Calculated properties

Q: What does G0W0@ωB97X-D3(BJ)//ωB97X-D3(BJ) give for gaseous TiEtCl3 (name: trichloro(ethyl)titanium) (remark: not checked against measurements)?
A: The ionisation energy of occupied level 13, counted from the highest, degenerate levels grouped is 24.5 eV and the ionisation energy of occupied level 14, counted from the highest, degenerate levels grouped is 24.6 eV.